| Compound | Symmetry | System | Theory | Remark | Result |
|---|---|---|---|---|---|
| hydrogen interstitial (H_i) in amorphous In-Ga oxide with In:Ga = 2:1 | - | 180-atom sample no. 3 | r²SCAN + transition-state theory | a learned potential made the glass; the activation energy is too high, to judge by measurements | log10 diffusion coefficient (cm²/s) of the defect with charge +1 at T = 100 °C -17.9; log10 diffusion coefficient (cm²/s) of the defect with charge +1 at T = 200 °C -14.4; log10 diffusion coefficient (cm²/s) of the defect with charge +1 at T = 300 °C -12.2; log10 diffusion coefficient (cm²/s) of the defect with charge +1 at T = 400 °C -10.5 |
| TiSi2 | Cmcm, #63 | C_i defect, most stable site, C next to 3 Si and 2 Ti | DFT-r2SCAN | - | lowest of the three local vibrational mode energies of C (host atoms fixed) 61 meV; ħω_2 of C in the frozen host (ω_1 ≤ ω_2 ≤ ω_3) 85 meV; energy of the highest of the three local vibrational modes of C in a frozen host lattice 94 meV |
| dissociation of adsorbed SiHCl3 into adsorbed SiHCl2 and Cl on O-covered, Si-terminated tetragonal MoSi2(112) (12.1 O nm⁻²) | - | 1.24 nm² cell | harmonic transition-state theory on optB88-vdW//rev-vdW-DF2 | the same calculation in rev-vdW-DF2 missed its lab check on clean surfaces' barriers; the surface itself rearranges; the layer has a lower arrangement that the search missed; may include a further rebuilding of the surface; the barrier may be too low, as DFT didn't follow the whole path | decadic logarithm of the forward rate coefficient in s⁻¹ at 200 °C -0.2; decadic logarithm of the forward rate coefficient in s⁻¹ at 300 °C 2.0; decadic logarithm of the forward rate coefficient in s⁻¹ at 400 °C 3.6; log10 of the reverse rate constant in s⁻¹ at 300 °C, per site at unit coverages 0.8 |
| CH2N on Ru/Si-terminated RuSi(110) (CsCl type) with 14.4 Si/nm² precoverage | - | 0.97 nm² cell | rev-vdW-DF2 | this method missed its lab check on clean surfaces | formation energy referenced to gas-phase CH4, NH3 and H2 0.61 eV; change in adsorption energy relative to the clean surface (positive = weaker binding) -0.43 eV |
| O-site Cl dopant in low-density a-InGaZnO4 (4.75 g/cc) | - | at an O site originally bonded to Ga at 1.83 Å, Zn at 2.00 Å, In at 2.06 Å | DD-PBE0 | a learned potential made the glass; not checked against measurements; one site in one model | Fermi level, counted upwards from the conduction band minimum, at which the ion takes two electrons and parts into a neutral O vacancy and a distant ion (charge +1) -0.51 eV |
| GaP (001) (2x4 mixed-dimer reconstruction, otherwise clean) | - | reaction AsH3(g) + CH3* → AsH2* + CH4(g) (exchange with a surface group; the molecule's H atom bonds to the surface group's C atom, and the rest of the molecule stays on the surface) at a surface Ga atom, a neighbouring P bears H, 2.36 nm² cell | RPBE//r²SCAN+rVV10 | not checked against measurements; the barrier may be largely the molecule's release from another site | barrier height referenced to the adsorbed state 1.81 eV; E_TS relative to separated reactants 1.78 eV; activation energy of the reverse reaction starting from the adsorbed products 1.92 eV |
| the gas-phase oxidative addition RhH(CO)3 + PH3 → RhH2(PH2)(CO)3 | - | - | transition-state theory with Eckart tunneling on CCSD(T)//ωB97X-D3(BJ) | the same calculation in ωB97M-V missed its lab check on rates; may be far slower at low pressure; its basis overbinds saddles with such heavy atoms, so the barrier is probably too low | log10(k_∞/cm³ molecule⁻¹ s⁻¹) at 100 °C -14.0; log10(k_∞/cm³ molecule⁻¹ s⁻¹) at 200 °C -13.9; log10(k_∞/cm³ molecule⁻¹ s⁻¹) at 300 °C -13.8; log10(k_∞/cm³ molecule⁻¹ s⁻¹) at 400 °C -13.7 |
| 4H-SiC | P63mc | F on C's site next to a vacancy of C, on the quasi-cubic site of C and the quasi-cubic site of C, net spin 0 μB at charge +3 and 1 μB at charge +2, in a metastable form at charge +3 | DFT-r2SCAN | this method missed its lab check | (3+/2+) CTL above the VBM 0.50 eV; (3+/2+) CTL below the CBM 2.10 eV |
| gaseous Ir(MeCp)(C2H4)2 | - | name: bis(ethylene)(methylcyclopentadienyl)iridium | G0W0@ωB97X-D3(BJ)//ωB97X-D3(BJ) | not checked against measurements | vertical ionization energy from occupied level 13 (counted from the HOMO, degenerate levels as one) 13.4 eV; vertical ionization energy from occupied level 14 (counted from the HOMO, degenerate levels as one) 13.7 eV; vertical ionization energy from occupied level 15 (counted from the HOMO, degenerate levels as one) 14.1 eV; vertical ionization energy from occupied level 16 (counted from the HOMO, degenerate levels as one) 14.5 eV; vertical ionization energy from occupied level 17 (counted from the HOMO, degenerate levels as one) 14.8 eV; vertical ionization energy from occupied level 18 (counted from the HOMO, degenerate levels as one) 14.8 eV |
| a-GaZnO (Ga:Zn = 1:5) | - | Zn atom (bonded to 4 O; 2.42 Å from the defect) at an O vacancy (charge +2; the missing O was bonded to 1 Ga and 3 Zn; nearest metals Zn at 2.2 Å, Zn at 2.4 Å, Zn at 2.8 Å, Ga at 2.9 Å and Ga at 3.1 Å) | DFT-r2SCAN | such values missed their lab check; a learned potential made the glass; includes a lasting rearrangement of the glass | ⁶⁷Zn quadrupolar coupling constant C_Q 23.4 MHz; quadrupolar asymmetry parameter η_Q 0.35 |
| splitting of chemisorbed AlH(CH3)2Cl into adsorbed Al(CH3)2Cl and a hydrogen adatom on Al-terminated NiAl(100) | - | - | harmonic transition-state theory on rev-vdW-DF2 | this method missed its lab check on barriers; a bond is so stretched that an adsorbate may be little more than its pieces | decadic logarithm of the forward rate coefficient in s⁻¹ at 200 °C 6.1; decadic logarithm of the forward rate coefficient in s⁻¹ at 300 °C 7.3; decadic logarithm of the forward rate coefficient in s⁻¹ at 400 °C 8.2 |
| e⁻ + WCl5(py) → WCl4(py)⁻ + Cl (gas-phase DEA) | - | py: pyridine | r²SCAN-D4//ωB97X-D3(BJ) | not checked against measurements | reaction threshold energy from thermochemistry at 0 K 0.98 eV |
| a-InGaO (In:Ga = 1:5) | - | Ga atom (with a share of the trapped electrons; neighbours O at 1.84, 1.90 and 1.91 Å; nearest metal Ga at 2.47 Å; 1.73 Å from the defect) at an O vacancy (charge 0; the missing O was bonded to 3 Ga; nearest metals Ga at 1.4 Å, Ga at 1.7 Å, Ga at 2.1 Å, Ga at 3.1 Å and Ga at 3.6 Å) | HSE06 on r²SCAN geometries | such values missed their lab check; a learned potential made the glass; the sign means little, as η is near 1 | ⁷¹Ga NMR quadrupolar coupling parameter C_Q 21.5 MHz; quadrupolar asymmetry parameter η_Q 0.95 |
| beta-Ga2O3 | - | Li_Ga-Fe_Ga complex, charge +1, spin 3, on the Ga site with 4 O at a mean 1.84 Å and the Ga site with 6 O at a mean 2.00 Å, about C1 symmetry, nucleus: O with 2 Ga at 1.82 to 1.96 Å and 1 Fe at 1.97 Å, 1.97 Å from the atom with the most spin | r²SCAN on HSE06 geometries | - | eQV_zz/h at the ¹⁷O nucleus 4.55 MHz; local spin population from Voronoi analysis 0.164 electrons |
| N on O's site near the interface of amorphous Al2O3 on amorphous InGaZn4O7 | - | 1.0 Å into the amorphous InGaZn4O7 from interface 1, at a site bonded to 1 Al + 2 Ga + 1 Zn | TASK | one site in one model; a nearby site is lower; a lower state of another sort isn't counted; includes a wider rearrangement of the stack; not converged with the cell's size; an unsure charge correction; the same calculation in HSE06 missed its lab check | effective electron correlation energy, U_eff, of the defect in charge state +4 -1.68 eV |
| molecule of O2 occupying an interstice in an amorphous oxide of Ga and Zn in the atomic ratio 5:1 | - | at a site beside a void where it rests at charge 0 as a triplet O2 molecule, with O bonded to no metal, and O bonded to no metal | DFT-r2SCAN | a learned potential made the glass; not checked against measurements, and a related check on crystals missed; one site in one model | (0/2-) CTL below the CBM 0.90 eV; (0/-) CTL below the CBM 1.21 eV; (-/2-) CTL below the CBM 0.59 eV |
| the gas-phase oxidative addition CoH(PF3)3 + NH3 → CoH2(NH2)(PF3)3 | - | - | r²SCAN-D4//ωB97X-D3(BJ) | the same calculation in ωB97M-V missed its lab check on activation energies; a lower saddle may exist | activation enthalpy at 298 K (from separated reactants, quintet path) 345.6 kJ/mol |
| one Sb atom filling a single Ti vacancy 0.2 Å beneath the Si/Ti-terminated (0001) facet of Ti5Si3 | - | - | BEEF-vdW on rescaled rev-vdW-DF2 geometries | the same calculation in rev-vdW-DF2 missed its lab check on pure metals; not fully relaxed | Sb-on-Ti defect formation energy E_f (chemical potentials: gas-phase SbH3 − 3/2 H2 for Sb, elemental solid for Ti) -1.14 eV; energy of segregation from the corresponding site 5.1 Å deep to this site (negative if favorable) -2.43 eV |
| aqueous [Mn(NH3)5(H2O)]³⁺ | - | octahedral, quintet | B3LYP-D4/C-PCM with no outer waters | - | shortest bond length from Mn to ammonia 2.044 angstrom; longest Mn–NH3 bond distance 2.243 angstrom; Mn–O(water) bond distance 2.294 angstrom |
| clean anatase TiO2(101) surface | - | ordered monolayer of the phosphonic acid C7H9O3P (R-PO(OH)2 → RPO3H* + H*, R = benzyl, H* on a surface anion), 3.45 molecules per nm², 2 per cell | r²SCAN+rVV10 on rev-vdW-DF2 geometries | not checked against measurements | reaction energy per molecule relative to the uncoated surface and gas-phase molecules (negative = favorable) -2.70 eV |
| bare bixbyite In2O3(111) | - | ligand transfer O* + SOBr2 → O-SOBr* + Br*, which hands Br to a top In atom (originally bonded to 5 O), 1.78 nm² cell | rev-vdW-DF2//r²SCAN+rVV10 | not checked against measurements | adsorption energy of the unreacted molecule (negative = exothermic) -0.90 eV; E(product) − E(separated reactants) -1.24 eV |
| a-InGaO (In:Ga = 1:2) | - | O atom (bonded to 2 In and 1 Ga; 3.83 Å from the defect) at an O vacancy (charge +2; the missing O was bonded to 2 In and 2 Ga; nearest metals Ga at 2.3 Å, In at 2.4 Å, Ga at 2.4 Å, In at 2.4 Å and Ga at 3.3 Å) | HSE06 on r²SCAN geometries | such values missed their lab check; a learned potential made the glass | C_Q (e²qQ/h) of ¹⁷O 6.01 MHz |
| reactant complex of the gas-phase reaction MoCp2 + Si(OH)(OSiH3)3 → MoH(OSi(OSiH3)3)Cp2 | - | triplet; second reactant: a molecular model of a lone silanol; surface modeled: silica | r²SCAN-D4//ωB97X-D3(BJ) | not checked against measurements | H_rel (298 K, separated reactants as zero) -43.5 kJ mol⁻¹ |
| alpha-quartz SiO2 | P3221, #154 | Zr_Si-P_Si complex, charge 0, spin 1/2, about C1 symmetry, nucleus: Zr with 5 O at 1.92 to 2.76 Å, part of the defect, 3.15 Å from the atom with the most spin | DFT-HSE06 | this charge is never the stable one | quadrupole interaction constant eQV_zz/h for zirconium-91 44.9 MHz; electric field gradient asymmetry parameter 0.44; local spin population from Voronoi analysis 0.002 electrons; atomic d spin population ρ_d (PAW sphere) 0.001 electrons |
| the reaction CH3C(O)2CHC(CH)O* + O* → CH3C(O)2CHC(C)O* + OH* on Rh(100) | - | - | r²SCAN+rVV10//rev-vdW-DF2 | the same calculation in rev-vdW-DF2 missed its lab check | E_TS − E_IS, with the reactants adsorbed separately as the initial state 1.15 eV |
| a single Sb adatom on monolayer 1T-PtS2 | - | - | transition-state theory on PBEsol | the same calculation in r2SCAN+rVV10 missed its lab check on barriers; functionals disagree on its spin; the prefactor is assumed, and may be tenfold off | surface-diffusion hop rate per path, lowest-barrier direction, 25 °C 1.9e+11 s⁻¹ |
| HfF4(100) | - | top Hf atom (originally bonded to 6 F) carrying 4 tfac (the surface has 4 F fewer; tfac = trifluoroacetylacetonate), 1.52 nm² cell | r²SCAN+rVV10 | a state may be metastable; crowded by its periodic images | QTAIM charge of the Hf atom 2.85 e; total Bader charge of the ligands -2.53 e; outward displacement of the Hf atom 1.87 angstrom; minimum Hf-surface bond length 2.15 angstrom; remaining back-bond count of the Hf atom to the surface 2 |
| rutile GeO2 | - | V_Ge-Si_Ge complex, charge -2, spin 1, about C1 symmetry | DD-PBE0 on HSE06 geometries | - | sum of Ge atomic spin populations -0.03 electrons; sum of O atomic spin populations 2.04 electrons; sum of Si atomic spin populations -0.01 electrons |
| N_Si defect near the polar-face SiO2/4H-SiC interface | - | 0.6 Å into the 4H-SiC from interface 2, the C face, (000-1), of 4H-SiC against SiO2, at a site bonded to 4 C, Fermi level at the VBM of 4H-SiC, against N2 molecules and Si | DFT-HSE06 | one site in one model; includes a wider rearrangement of the stack; its depth differs with its charge; not checked against measurements | formation energy of the +2 charge state 1.47 eV |
| Ti-site Au in amorphous Ti47N33O20 | - | mean over sites | DFT-r2SCAN | a learned potential made the glass | Bader charge of Au -0.51 e; atomic volume of Au from Bader analysis 19.5 Å³; local magnetic moment of Au 0 Bohr magnetons; separation of the gold atom from its closest neighbor 2.23 angstrom |
| VN | P-6m2, #187 | vacancy-assisted osmium migration, on V's site, paired with a vacancy of V | optB86b-vdW on r²SCAN geometries | not checked against measurements | vacancy–solute binding energy, positive for attraction 0.58 eV |
| rutile SnO2 | - | Al_Sn-Al_Sn complex, charge -1, spin 1/2, about Cs symmetry, nucleus: Sn with 6 O at 2.05 to 2.10 Å, 4.69 Å from the atom with the most spin, mean of 2 alike | PBEsol on HSE06 geometries | - | local spin population from Voronoi analysis 0.000 electrons |